DFT results

Crystal; Symmetry; Theory; Bulk modulus at 300 K (Reuss average, r2SCAN+U) [GPa]
triclinic Ti2Pd3Mg2O12; No. 2; r²SCAN+U, Reuss's bound at 300 K; 94.1